Calculated properties

Interstitial Si in 2H-MoS2 [P63/mmc] was studied in DD-RSH-CAM (remark: a lower state may be missing; this method missed its lab check), where its transition level ε(2+/1+) measured down from the CBM equals 0.58 eV and its transition level ε(1+/2-) measured down from the CBM equals 0.35 eV. one N atom replacing one O atom in amorphous In-Ga oxide (In:Ga atomic ratio 1:5) (averaged over sites) was studied in HSE06 (relaxed in HSE06) (remark: a learned potential made the glass; not checked against measurements, and a related check on crystals missed), where its transition level ε(1+/0) measured down from the CBM equals 1.30 eV, its transition level ε(0/1-) measured down from the CBM equals 1.17 eV, its transition level ε(1+/1-) measured from the VBM equals 1.95 eV, its transition level ε(1+/0) measured from the VBM equals 1.88 eV and its transition level ε(0/1-) measured from the VBM equals 2.01 eV. Within DD-PBE0, an O vacancy holding one H in amorphous In2O3 (in cells of 150 atoms) (mean over sites) (remark: a learned potential made the glass; not checked against measurements; leaves out sites that trap nothing, so probably too deep for the whole film; some of its traps are shallow in r2SCAN, and may ionise in a larger cell) is found to have a transition level ε(1+/1-) measured down from the CBM of -1.10 eV and a CTL (+1/-1) depth from the CBM, including any downhill hop at each charge of -1.24 eV. Within DD-PBE0, interstitial O in amorphous Ga-Zn-O with an Ga/Zn atomic ratio of 1/2 (at a site where it rests at charge 0 as a peroxide ion, with O bonded to Zn at 1.97 Å, Zn at 2.04 Å, Zn at 2.20 Å, and O bonded to Zn at 2.01 Å, Ga at 2.20 Å, Zn at 2.50 Å) (remark: a learned potential made the glass; not checked against measurements, and a related check on crystals missed; a single hole may be bound too weakly; one site in one model) is found to have a transition level ε(1-/2-) measured down from the CBM of 2.09 eV and a transition level ε(1-/2-) measured from the VBM of 1.93 eV.